| crystal | space group | case | functional | remark | IP [eV] |
|---|---|---|---|---|---|
| Te2O5 | P21 | (001) surface | r2SCAN+rVV10 | - | 7.4 |
| rhombohedral ordered Cd0.8Zn0.2Se | R3m, rhombohedral | (11-20) surface plane | r2SCAN+rVV10 | - | 6.0 |
| SrSeO4 | I41/a | (001) surface | r2SCAN+rVV10 | - | 7.5 |
| orthorhombic Cl2I2Nb | Immm, orthorhombic | (011) surface plane | r2SCAN+rVV10 | - | 6.3 |
| Ca2NdNbO6 | Pc | (010) surface | r2SCAN | 4f levels left out | 5.9 |
| MgGa2SiN4 | Pmn21 | (110) surface | r2SCAN | - | 5.2 |
| Re2Se3S | P-1 | (001) surface | r2SCAN+rVV10 | - | 5.5 |
| BaCuTe2 | P21/c | (10-2) surface | r2SCAN | - | 4.6 |
| trigonal zinc thioaluminate | P-3m1, trigonal | (0001) surface plane | r2SCAN+rVV10 | - | 4.0 |
| wurtzite-derived MoN4Zn3 | - | (010) surface plane | r2SCAN | - | 5.5 |
| tetragonal BeCu2GeS4 | I-42m, tetragonal | (001) surface plane | r2SCAN | - | 4.7 |
| orthorhombic B2BaO6Zn2 | P212121, orthorhombic | (010) surface plane | r2SCAN | - | 5.5 |
| tetragonal O9S2Sb2 | P41212, tetragonal | (001) surface plane | r2SCAN | - | 7.2 |
| CoSb2-type rhodium diphosphide | - | (100) surface plane | r2SCAN | - | 5.4 |
| B1 manganese(II) oxide | - | (100) surface plane | r2SCAN+U | - | 4.3 |
| monoclinic Cl6Sr2V | P21/c, monoclinic | (10-2) surface plane | r2SCAN | - | 4.9 |